* C17H13ClO6 in P-1: r²SCAN+rVV10 effective hole mass 19° away from the [101] direction 32 m_0
* thallium indium neptunium oxide TlIn2NpO8 in No. 65: r²SCAN mh* (∥ b) 1.1 m_0, mh* (∥ c) 1.2 m_0, mh* (∥ a) 2.9 m_0
* C8H12CaN2O8 in No. 14: r²SCAN+rVV10 mh* (∥ c) 2.1 m_0, mh* (∥ b) 2.5 m_0
* Cs2GeTeS2 in No. 12: r²SCAN+rVV10 mh* (∥ b) 0.57 m_0, hole effective mass mh* at 6° from [001] 1.4 m_0, hole effective mass at 6 degrees from the direction perpendicular to the bc plane 3.1 m_0
* Ac2FePuO8 in P-1: r²SCAN+U effective hole mass 6° away from the [01−1] direction 4.4 m_0, effective hole mass 17° away from the [110] direction 7.3 m_0, effective hole mass 23° away from the [1−1−1] direction 11 m_0
* ZnCr2GeO6 in No. 146: r²SCAN+U hole effective mass in the ab plane 8.6 m_0, mh* (∥ c) 5.5 m_0
* C10H8N8Pt in No. 15: r²SCAN+rVV10 mh* (∥ c) 17 m_0, mh* (∥ b) 26 m_0, mh* normal to the bc plane 37 m_0
* RbKTeF6 in No. 143: r²SCAN hole effective mass in the ab plane 8.9 m_0, mh* (∥ c) 13 m_0
* C12H11NO3S2 in No. 4: r²SCAN+rVV10 mh* (∥ b) 40 m_0
* Ra2NiTe3O12 in No. 166: r²SCAN+U hole effective mass in the ab plane 4.5 m_0, mh* (∥ c) 2.9 m_0
* TiSn(PO4)2 in P21/m: r²SCAN mh* (∥ b) 2.3 m_0, valence-band hole effective mass at an angle of 3° to a 4.7 m_0, effective mass of holes at 3° to the ab-plane normal 16 m_0
* thallium praseodymium thulium telluride Tl3Pr2TmTe6 in No. 12: r²SCAN+rVV10 effective mass of holes at 3° to the ab-plane normal 0.18 m_0, mh* perpendicular to that direction 0.26 m_0
* ZnSeO3 in No. 61: r²SCAN mh* (∥ c) 3.8 m_0, mh* (∥ b) 3.9 m_0, mh* (∥ a) 5.7 m_0
* cesium calcium bromide Cs3Ca2Br7 in No. 139: r²SCAN+rVV10 hole effective mass in the ab plane 3.9 m_0, mh* (∥ c) 8.8 m_0
* cesium rubidium beryllium oxide Cs2Rb4Be2O5 in No. 12: r²SCAN mh* (∥ b) 12 m_0, effective hole mass 12° away from the [101] direction 13 m_0, effective hole mass 14° away from the [10−1] direction 20 m_0
* V3SeBr7 in No. 8: r²SCAN+U+rVV10 hole effective mass mh* at 15° from [001] 2.4 m_0, hole effective mass at 15 degrees from the direction perpendicular to the bc plane 4.1 m_0, mh* (∥ b) 28 m_0
* rubidium nickel bromide Rb2NiBr5 in No. 107: r²SCAN+U+rVV10 hole effective mass in the ab plane 1.1 m_0, mh* (∥ c) 1.2 m_0
* Ca3Si2O7 in P21/c: r²SCAN hole effective mass mh* at 5° from [001] 2.5 m_0, mh* (∥ b) 2.8 m_0, hole effective mass at 5 degrees from the direction perpendicular to the bc plane 11 m_0
* barium silver selenide BaAg2Se2 in No. 62: r²SCAN+rVV10 mh* (∥ b) 0.24 m_0, mh* (∥ a) 1.5 m_0, mh* (∥ c) 2.1 m_0
* Cu3TaTe2S2 in Cmm2: r²SCAN mh* (∥ a) 0.39 m_0, mh* (∥ b) 0.76 m_0, mh* (∥ c) 0.77 m_0
* Cs2KIF8 in No. 119: r²SCAN hole effective mass in the ab plane 15 m_0, mh* (∥ c) 9.6 m_0
* double perovskite Sr2HoNbO6: r²SCAN valence-band hole effective mass at an angle of 4° to a 4.9 m_0, effective mass of holes at 4° to the ab-plane normal 5.9 m_0, mh* (∥ b) 7.7 m_0
* Cs3Rb(TeO3)2 in P-3m1: r²SCAN+rVV10 hole effective mass in the ab plane 12 m_0, mh* (∥ c) 2.1 m_0
* RaGa2As2O7 in No. 155: r²SCAN hole effective mass in the ab plane 13 m_0, mh* (∥ c) 1.9 m_0